[r²SCAN] Cu (space group Fm3̄m, No. 225), interstitial O paired with Ag substituting for Cu, supercell of 108 sites, pair distance 2.26 Å, 4 shared host neighbours, O with 5 neighbouring Cu (remark: not checked against measurements): binding energy of the complex (positive if association is favoured) = -0.254 eV